First-principles data

diamond cubic silicon, substitutional Zn adjacent to substitutional As, charge +1, spin 1, about C3v symmetry, nucleus: Si with 4 Si at 2.35 to 2.36 Å, 7.7 Å from the atom with the most spin, mean of 6 alike by HSE (remark: the ground state is unsure; probably depends on the cell's size) -> site spin magnetisation (Voronoi-cell integration) 0.015 electrons, p-projected spin magnetization within the atom's PAW sphere 0.007 electrons, d-projected spin magnetization within the atom's PAW sphere 0.001 electrons